DFT results

With PET-OMAD-S (machine-learned potential), we obtain for rock-salt CdS (+1.5% uniaxial strain along [001]) a lowest optical phonon at the zone centre (negative if imaginary) of 111.3 cm⁻¹.
With r²SCAN+D3(BJ), we obtain for NiSe2 in P-3m1, no. 164 (-1.2% biaxial strain in the (0001) plane) a density of states within about 0.2 eV of the Fermi level of 0.431 states/eV per atom, a mean Fermi velocity of 4.972 10⁵ m/s, an energy relative to the unstrained cell of 3.220 meV/atom and a mean in-plane stress, positive in tension of -2.437 GPa.
Calculations on Pd4Ca2SiGeAs2 in Amm2, no. 38 with r2SCAN meta-GGA yield a volume of 18.4 Å³ per atom.
With HSE06 hybrid DFT, we obtain for double perovskite NbScBa2O6 (at 8 GPa) a computed band gap of 4.30 eV.
With BEEF-vdW, we obtain for SnBaO2 in Pmmn, no. 59 (remark: doubtful) an electron effective mass of 1.07 electron masses.
Calculations on W3V5 in Cmmm, no. 65 with HSEsol yield a computed band gap of 0.00 eV.
With DFT (PBEsol), we obtain for Sn4Pb2Te3Se3 in C2/m, no. 12 (remark: doubtful: it relaxed to a cell whose proportions differ from the given one's by over 8%) a formation energy of -0.38 eV per atom.
With HSE06 hybrid DFT, we obtain for Pb2SrCs2Se2S2 in C2/m, no. 12 a computed band gap of 2.06 eV.